clean Cu(111), surface Cu atom (bonded to 9 Cu, and to I of the adsorbate; level with the adsorbate-free surface's top heavy atom; one of 3 alike) beside adsorbed atomic I, coverage 1.14 per nm² | r2SCAN ΔSCF on r2SCAN+rVV10 geometries (remark: its lab check passed, but had no case like this) | Cu 2p3/2 binding energy (referenced to the Fermi level, calibrated to one measured line): 932.70 eV | Cu 2p3/2 CLS relative to the substrate component: -0.11 eV | Cu 2p3/2 initial-state shift vs. the substrate line: -0.21 eV | core-hole screening contribution to the Cu 2p3/2 BE shift relative to the substrate signal: 0.10 eV